Computed values

MnFe2 (space group P-3m1), -1% biaxial strain in the (0001) plane | PBEsol (remark: doubtful) | E_strain: 3.407 meV atom⁻¹
trigonal Te (space group P3121), -2% biaxial strain in the (0001) plane | PET-MAD-S 1.6+D3(BJ) (machine-learned potential) | E_strain: 1.600 meV atom⁻¹ | mean in-plane normal stress in the tension-positive convention: -0.371 GPa
21R-SiC (space group R3m), [0001] axis strained uniaxially by +0.5% | MACE-MPA-0 (machine-learned potential) | E_strain: 0.425 meV atom⁻¹ | uniaxial stress (tension positive): 2.571 GPa
Pt3 Sb1 Sn1 Zn3 (space group Pmm2), +1.5% isotropic strain within the (100) plane | PET-MAD-S 1.6 (machine-learned potential) (remark: doubtful: it relaxed to a cell whose proportions differ from the given one's by over 8%) | E_strain: 2.496 meV atom⁻¹ | mean in-plane normal stress in the tension-positive convention: 1.505 GPa
ordered Sn0.5Ge0.5 (space group P63mc), [11-20] axis strained uniaxially by -0.8% | LDA | E_strain: 0.559 meV atom⁻¹ | uniaxial stress (tension positive): -0.818 GPa
cubic SrNbO3, -1.2% isotropic strain within the (001) plane | PET-OMat-S (machine-learned potential) | E_strain: 4.617 meV atom⁻¹ | mean in-plane normal stress in the tension-positive convention: -4.601 GPa
Co1 Ni1 Ru2 Si8 (space group Cm), [010] axis strained uniaxially by -2% | PET-OMat-S (machine-learned potential) | E_strain: 2.660 meV atom⁻¹ | uniaxial stress (tension positive): -2.984 GPa
Cu1 S3 Ta1 (space group Pnma), +0.5% isotropic strain within the (001) plane | PBEsol | E_strain: 0.288 meV atom⁻¹ | mean in-plane normal stress in the tension-positive convention: 0.658 GPa
ordered Ge0.25Si0.75O2 (space group P3), +1.2% isotropic strain within the (0001) plane | PBEsol | E_strain: 0.561 meV atom⁻¹ | mean in-plane normal stress in the tension-positive convention: 0.711 GPa
GeBiSbTe4 (space group R3m), -0.8% biaxial strain in the (0001) plane | rVV10 | E_strain: 0.848 meV atom⁻¹ | mean in-plane normal stress in the tension-positive convention: -0.539 GPa
2H-AuAlO2 (space group P63/mmc), -0.5% isotropic strain within the (0001) plane | PBEsol | E_strain: 0.807 meV atom⁻¹ | mean in-plane normal stress in the tension-positive convention: -1.912 GPa | hole conductivity effective mass (directional harmonic mean): 1.478 m₀
Ge1 N8 Si4 Zr1 (space group Pm), [001] axis strained uniaxially by +2% | GFN1-xTB (tight binding) | E_strain: 1.834 meV atom⁻¹ | uniaxial stress (tension positive): 2.467 GPa